DFT results

1. O vacancy near the interface of SiO2 on polar Al0.25Ga0.75N surfaces, Al0.25Ga0.75N(000-1)/a-SiO2, N face, interface 2, 1.4 Å into a-SiO2, site coordinated by 2 Si: DFT-HSE06 (remark: one site in one model; a metastable level; this method missed its lab check; includes rebonding) vertical charge transition level above the Al0.25Ga0.75N VBM (charge +1 → 0) 4.23 eV, lattice relaxation energy following the vertical +1 → 0 transition 2.81 eV, vertical charge transition level above the Al0.25Ga0.75N VBM (charge 0 → +1) 0.15 eV, lattice relaxation energy following the vertical 0 → +1 transition 1.26 eV, mass-weighted displacement ΔQ between charge states +1 and 0 9.3 amu^½ Å